PBEsol predicts that Fe8 Mn4 Ni1 Pt1 (C2, monoclinic) (remark: doubtful) has a total magnetic moment per atom of 0.5 μB per atom.